Mo:HfO2, tetragonal P42/nmc, 6.25% cation-site substitution with 3.12% cation-site vacancies as charge compensation, fully relaxed Hf29Mo2O64 supercell, one special quasi-random structure by r²SCAN+rVV10 (remark: the tetragonal cell is distorted, and is tetragonal only on average) → mean Bader charge on Mo atoms 2.84 e, mean Bader charge on Hf atoms 2.74 e, mean Bader charge on O atoms -1.33 e